First-principles data

[HSE06] phosphoryl nitride (space group C2/m): calculated band gap = 6.80 eV